Calculated properties

compound; functional; remark; P(CN = 4) for Zn [%]; P(CN = 5) for Zn [%]; P(CN = 6) for Zn [%]
amorphous In-Sn-Zn oxide (In:Sn:Zn = 4:1:1); r²SCAN; "a learned potential made the glass; not checked against measurements"; 57; 38; 5